Computed values

Crystal, Symmetry, System, Theory, Maximum atomic displacement in the host lattice [Å]
MgLa₂CBi, P4/mmm, "neutral interstitial boron atom (Bᵢ), 40-atom cell", r2SCAN, 0.082
Ca3SnSe4, Cmmm, "neutral O interstitial, 32-atom cell", r2SCAN, 0.488